Task: estimate the r2SCAN+SOC result for L10 CoPt (P4/mmm) (+2.4% uniaxial strain along [110]).
Answer: theoretical E_gap 0.00 eV
Measurements on unstrained CoPt (phase not stated) find a band gap of 0 eV (metallic, no gap).

Q: What does HSE06 hybrid DFT give for monoclinic HfZrCo2Cd (#5)?
A: The theoretical E_gap is 0.00 eV.

Q: What does MS2 give for hexagonal NaBeSb (#194)?
A: The theoretical E_gap is 1.24 eV.

Task: estimate the rev-vdW-DF2 result for L12 TiIr3 (Pm-3m).
Answer: theoretical E_gap 0.00 eV

Task: estimate the HSEsol+SOC result for cubic Cs3TeO4F (#215).
Answer: theoretical E_gap 4.96 eV

Q: What does SOGGA11-X give for orthorhombic In3GaAl2As6 (#25) (in the In3GaAl2Sb6 lattice)?
A: The theoretical E_gap is 0.57 eV.

Task: estimate the r2SCAN+rVV10 result for MgYNi2P2 (P-3m1).
Answer: theoretical E_gap 0.00 eV

Task: estimate the HSE06 hybrid DFT result for monoclinic SnZr2Se3Te3 (#8).
Answer: theoretical E_gap 0.00 eV

Q: What does DD-PBE0 give for Na2YBiTe2Se2 (P2/m)?
A: The theoretical E_gap is 2.27 eV.

Q: What does r2SCAN+SOC give for monoclinic In3GaAlP5 (#8)?
A: The theoretical E_gap is 1.60 eV.

Task: estimate the DFT-LDA result for cubic CaMgAg4 (#216).
Answer: theoretical E_gap 0.00 eV

Q: What does HSE06 hybrid DFT give for tetragonal RhNi2AgAl4 (#123)?
A: The theoretical E_gap is 0.00 eV.